DFT results

- Ni (nickel) (Fm-3m), Au solute atom at the (111) surface, unreconstructed, with the B step (close-packed, with a triangular microfacet), on the vicinal (332) surface with terraces 11.3 Å wide, one Au per 7.3 Å of step, with Au attached to the step as an adatom: PBEsol vertical position with respect to the bulk-terminated step edge (positive upward) 0.10 Å, signed horizontal distance from the ideal, unrelaxed step edge (downhill positive) 2.16 Å, minimum Au-Ni distance 2.55 Å